1. As3Ga4InN2(11-20) surface (space group #160), d_slab = 3.7 Å: HSE06 ionization energy 5.93 eV
2. BaSSe (space group #63), sheet, 3-layer slab: rev-vdW-DF2 ionization energy 4.72 eV
3. Ba2N2Ni(001) surface (space group #139), d_slab = 12.6 Å: r²SCAN ionization energy 1.59 eV
4. Be2Te3Zn(010) surface (space group #9), d_slab = 6.1 Å: HSE06 ionization energy 5.82 eV
5. ScTeI (space group Pmmn), sheet, 2 layers: HISS ionization energy 5.91 eV
6. CaCl2(101) surface (space group #136), d_slab = 10.4 Å: vdW-DF ionization energy 7.14 eV
7. CuFe2S3(010) surface (space group #62), d_slab = 9.6 Å: HISS ionization energy 6.78 eV
8. Ge2I6Sr, sheet: LDA ionization energy 6.24 eV
9. S2SnSr(100) surface (space group #31), d_slab = 10.4 Å: PBEsol ionization energy 3.85 eV
10. EuFSbZn, (100) film, thickness ~8 Å, As replacing the outermost Sb atoms: HSE06 ionization energy 3.18 eV
11. GaKSe2(001) surface (space group #15), d_slab = 21.4 Å: HSE06 ionization energy 5.89 eV
12. plumboselite (O5Pb3Se), sheet, 2-layer slab: LDA ionization energy 5.59 eV
13. MgPb2S2Se(11-20) surface (space group #156), d_slab = 10.1 Å: HSE06 ionization energy 4.95 eV
14. H4NI (space group P4/nmm), sheet, 1 layer: r2SCAN+SOC ionization energy 6.76 eV
15. O2Pb(100) surface (space group #12), d_slab = 7.8 Å: optB86b-vdW ionization energy 7.80 eV
16. AgAuK2O4(010) surface (space group #38), d_slab = 10.7 Å: HSE06 ionization energy 4.92 eV
17. Bi5SbS4Te5 (space group Cm), sheet, 2 layers: r²SCAN (remark: doubtful) ionization energy 5.80 eV
18. AlIn4P2Sb3(010) surface (space group #8), d_slab = 8.7 Å: EV93 ionization energy 4.59 eV
19. HfTe(11-20) surface (space group #187), d_slab = 7.4 Å: r2SCAN+SOC ionization energy 3.66 eV
20. CsIO3(110) surface (space group #31), d_slab = 15.0 Å: HSE06 ionization energy 6.56 eV
21. Mg2SeTe(110) surface (space group #122), d_slab = 13.1 Å: r²SCAN ionization energy 6.20 eV
22. AlAsGaN(110) surface (space group #31), d_slab = 12.6 Å: PBEsol ionization energy 5.41 eV
23. LaO6OsRa2(110) surface (space group #225), d_slab = 12.2 Å: r²SCAN (remark: not the ground state) ionization energy 3.00 eV
24. Pb4SSe4Sn(010) surface (space group #12), d_slab = 4.3 Å: HSE06 ionization energy 5.01 eV
25. CdSiSb2, (110) film, about 9 Å thick (on the ordered crystal's own axes), with P for the outermost Sb: SG4 ionization energy 4.82 eV
26. Ca2Pb(100) surface (space group #62), d_slab = 14.7 Å: PBEsol ionization energy 2.78 eV
27. AcSe2Tl(11-20) surface (space group #166), d_slab = 6.8 Å: sX-LDA ionization energy 4.27 eV
28. BiCa2F(001) surface (space group #14), d_slab = 3.4 Å: PBEsol ionization energy 3.68 eV
29. Cu2O (space group Pn-3m), (311) surface, 7.6 Å film: HSE06 ionization energy 5.70 eV; vs measured: Cu2O (Pn-3m): ionisation energy 5.15 eV (photoemission threshold)
30. AsClTe (space group #156), sheet, 2-layer slab: rVV10 (remark: doubtful) ionization energy 4.15 eV
31. CdPbSnTe3(010) surface (space group #44), d_slab = 6.3 Å: BEEF-vdW ionization energy 4.50 eV
32. MnS6Te2 (space group #12), sheet, number of layers: 1: r2SCAN+rVV10 ionization energy 5.74 eV